{"formula": "Ca4RhGa3", "sg": "Pmm2", "xc": "SevenNet-l3i5 (machine-learned potential)", "volume [Å³ per atom]": 26}
{"formula": "Sc5HfLi4", "sg": "#123", "xc": "AM05", "remark": "doubtful: it includes the strain energy of another functional's geometry", "energy of formation [eV per atom]": 0.2}
{"formula": "C3H3IN2O3", "sg": "#11", "xc": "HSE06+D3(BJ)", "volume [Å³ per atom]": 13}
{"formula": "CuN2", "sg": "#166", "xc": "rev-vdW-DF2", "volume [Å³ per atom]": 9}